{"formula": "Ga interstitial in a-Al3O3N", "case": "charge state q = +2, lowest-energy site per supercell, averaged over supercells", "xc": "DFT (r2SCAN)", "remark": "this method missed its lab check; a learned potential made the glass", "shortest Ga–X distance (X = any atom) [Å]": 1.92}
{"formula": "GaAs", "sg": "No. 216", "case": "gallium on the arsenic sublattice at the As-core Lomer dislocation, Burgers vector 1/2⟨110⟩, line along ⟨110⟩, glide plane (001), core structure: 5/7 ring, one defect per 16.0 Å of line", "xc": "DFT (r2SCAN)", "remark": "the crystal between the cell's cores is strongly sheared", "distance between Ga and its closest neighboring atom at the core, charge -2 [Å]": 2.42, "net atomic charge of Ga at the dislocation core from Löwdin population analysis, charge state -2 [e]": -0.28, "distance of the lowest-energy site from the dislocation core centre, charge state -2 [Å]": 4.8, "percentage excess in Voronoi volume, in the pristine core, at its preferred site in charge state -2 [%]": 9.0}